Simulation summary

We ran r2SCAN ΔSCF on r2SCAN+rVV10 geometries on an N atom (bonded to 2 C and Ta; N-C 1.44 to 1.46 Å, N-Ta 2.05 Å) of intact adsorbed Ta(NMe2)5 on clean TiN(100) (θ = 0.86 nm⁻²) (remark: not checked against measurements) and found that its initial-state part of the N 1s shift (relative to N bonded to 2 C and Ta in gaseous Ta(NMe2)5, a mean over 5 such atoms, after adding the adsorbate-free surface's work function) is 0.48 eV.